First-principles data

Pt in Fm-3m, #225, cobalt impurity atom on the (111) facet, unreconstructed stepped (332) surface, 12.8 Å wide terraces, close-packed B steps with triangular microfacets, decorated with one Co adatom every 8.3 Å along the edge by RPBE on rescaled PBEsol geometries => magnetic moment of Co 2.2 μB
Cu in Fm-3m, #225, Co-Ti complex formed by replacing two Cu atoms with one Co and one Ti, separated by 2.48 Å in a supercell with 108 lattice sites, nominal site-to-site distance 2.53 Å, 4 host atoms adjacent to both, local moments oppositely aligned by DFT (r2SCAN) (remark: the functionals find different magnetic states; a lower filling of the d orbitals may be missing) => magnetic moment of Co 1.66 μB, magnetic moment of Ti 0.29 μB